{"compound": "Ge9C", "space_group": "R3m", "method": "DFT (r2SCAN)", "heat of formation [eV/atom]": 0.28}
{"compound": "ZrSHBr", "space_group": "R3m", "system": "sheet, 1 layer", "method": "DFT (LDA)", "remark": "doubtful: it includes the strain energy of another functional's geometry", "heat of formation [eV/atom]": -1.44}
{"compound": "Sr4As2ClBr", "space_group": "P2/m", "method": "PET-OMAD-S (machine-learned potential)", "heat of formation [eV/atom]": -1.68}
{"compound": "Li10ZnAgCu2", "space_group": "C2", "method": "vdW-DF-C09", "heat of formation [eV/atom]": -0.01}